DFT results

We ran DFT-r2SCAN on Ga12IrSm4 in Im-3m, No. 229 and found that its shear modulus of elasticity is 60 GPa and its Young's modulus is 147 GPa.

When TiHfPbBaO6 in R3m, No. 160 is calculated with DFT-r2SCAN, the compression modulus is 139 GPa.

We ran DFT-r2SCAN on Hf3H2S2 in I-4m2, No. 119 and found that its ρ_calc is 10.13 g/cc, its cohesive energy is 5.24 eV atom⁻¹ and its DOS at the Fermi level is 0.162 per eV per atom.

We ran DFT-HSE06 on NbNa2SbO6 in R-3, No. 148 and found that its theoretical VBM–CBM gap is 4.9 eV.

We ran r2SCAN+U on Cu3Ge2Nb2O12 in P1, No. 1 and found that its shear modulus of elasticity is 53 GPa and its Young's modulus is 138 GPa.

We ran r2SCAN+rVV10 on CdSbP in C2 and found that its formation enthalpy is -0.1 eV atom⁻¹.

We ran DFT-r2SCAN on WTaC2 in P63/mmc, No. 194 and found that its formation enthalpy is -0.2 eV atom⁻¹.

When Hf2ScCuBa4O9Se in P4/nmm, No. 129 is calculated with DFT-r2SCAN, the volume per atom is 16 Å3/atom.